{"compound": "Ir(111) on Si3N4(0001) (β-silicon nitride structure)", "method": "r2SCAN+rVV10", "remark": "this method failed its lab check", "ideal work of separation [J m⁻²]": 1.99, "min(W_sep, 2γ_metal) [J m⁻²]": 1.99, "wetting angle [°]": 108}
{"compound": "I-42d ZnSnP2(101) on I-42d ZnSnAs2(101), fit 3", "method": "DFT-HSE06", "remark": "not checked against measurements", "valence band offset Ev(ZnSnP₂) − Ev(ZnSnAs₂) [eV]": -0.46, "conduction band offset Ec(ZnSnP₂) − Ec(ZnSnAs₂) [eV]": 0.60}
{"compound": "P4̄m2 AlInP₂(100) [zincblende (110)] on top of I4̄2d silver indium sulfide (110)", "method": "r2SCAN+rVV10 with dielectric-dependent hybrid r2SCAN band edges", "remark": "not checked against measurements", "valence band offset Ev(AlInP₂) − Ev(AgInS₂) [eV]": 0.45, "conduction band offset Ec(AlInP₂) − Ec(AgInS₂) [eV]": 1.06}
{"compound": "I4̄2d copper aluminum ditelluride (001) on top of F4̄3m cadmium sulfide (100), coincidence cell 2", "method": "r2SCAN+rVV10 with dielectric-dependent hybrid r2SCAN band edges", "remark": "not checked against measurements", "valence band offset Ev(CuAlTe₂) − Ev(CdS) [eV]": 1.90, "conduction band offset Ec(CuAlTe₂) − Ec(CdS) [eV]": 1.53}
{"compound": "Fm-3m BaSe(100) on Pnma Ba3GeO(010)", "method": "r2SCAN+rVV10 with HSE06 band edges", "valence band offset Ev(BaSe) − Ev(Ba₃GeO) [eV]": -2.69, "conduction band offset Ec(BaSe) − Ec(Ba₃GeO) [eV]": -0.61}
{"compound": "lead hafnate/KTa₀.₅Nb₀.₅O₃ heterojunction on KTa₀.₅Nb₀.₅O₃(001)", "method": "a dielectric-dependent hybrid+SOC", "valence band offset Ev(PbHfO₃) − Ev(KTa₀.₅Nb₀.₅O₃) [eV]": 0.813, "theoretical energy gap of PbHfO₃ [eV]": 3.052, "theoretical energy gap of KTa₀.₅Nb₀.₅O₃ [eV]": 3.288}
{"compound": "CdS₀.₄₃₇₅Se₀.₃₁₂₅Te₀.₂₅/gallium antimonide heterojunction on GaSb(110)", "method": "HSE06+SOC", "valence band offset Ev(CdS₀.₄₃₇₅Se₀.₃₁₂₅Te₀.₂₅) − Ev(GaSb) [eV]": -1.326, "theoretical energy gap of CdS₀.₄₃₇₅Se₀.₃₁₂₅Te₀.₂₅ [eV]": 1.352, "theoretical energy gap of GaSb [eV]": 0.593}
{"compound": "Pnma Ca2Si(001) on P4/nmm LaSF(001)", "method": "r2SCAN+rVV10", "ideal work of separation [J m⁻²]": 0.86, "shortest distance across the interface [angstrom]": 2.70, "interface dipole [eV]": -1.51}
{"compound": "interface between amorphous Al₀.₆Mg₀.₄O₁.₃ and 1L tungsten disulfide", "method": "DFT-r2SCAN", "remark": "a learned potential made the glass; this method failed its lab check", "density ρ of the insulating film [g cm⁻³]": 2.862, "electronic contribution to the insulator's dielectric constant": 2.675}
{"compound": "I4̄2d silver aluminum selenide (101) on top of I4̄2d magnesium germanium phosphide (101), coincidence cell 2", "method": "r2SCAN+rVV10", "remark": "this method missed its lab check", "valence band offset Ev(AgAlSe₂) − Ev(MgGeP₂) [eV]": -0.25, "conduction band offset Ec(AgAlSe₂) − Ec(MgGeP₂) [eV]": -0.16}
{"compound": "Fm-3m LaTe(100) on I-42m Cu2ZnGeS4(001)", "method": "r2SCAN+rVV10", "shortest distance across the interface [angstrom]": 2.59, "interface dipole [eV]": -1.75}
{"compound": "MgS0.625Se0.375/Hg0.5Mg0.5S on InP(001)", "method": "HSE06+SOC", "conduction band offset Ec(Hg₀.₅Mg₀.₅S) − Ec(MgS₀.₆₂₅Se₀.₃₇₅) [eV]": -1.427, "valence band offset Ev(MgS₀.₆₂₅Se₀.₃₇₅) − Ev(Hg₀.₅Mg₀.₅S) [eV]": -0.439, "theoretical energy gap of MgS₀.₆₂₅Se₀.₃₇₅ [eV]": 3.826, "theoretical energy gap of Hg₀.₅Mg₀.₅S [eV]": 1.959}